First-principles data

Q: What does RPBE give for the (110) surface of Pt3In7 [Im-3m] (slab: large)?
A: The CH₃ adsorption energy (RPBE) is 0.90 eV.

Task: estimate the RPBE result for HfNi₄P₂ [P4₂/mnm, #136] (remark: +0.20 eV on another face).
Answer: CH₃ adsorption energy (RPBE) 0.55 eV